{"formula": "baddeleyite-type hafnium oxide", "case": "complex formed by lanthanum incorporated on the hafnium sublattice and nitrogen incorporated on the oxygen sublattice, charge -1, spin 1/2, on the O site with 4 Hf at a mean 2.20 Å, about C1 symmetry, nucleus: Hf with 6 O at 2.04 to 2.29 Å and 1 N at 2.22 Å, 2.22 Å from the atom with the most spin", "xc": "DD-PBE0 on HSE06 geometries", "remark": "this charge is never the stable one", "local spin population from Voronoi analysis [electrons]": -0.003}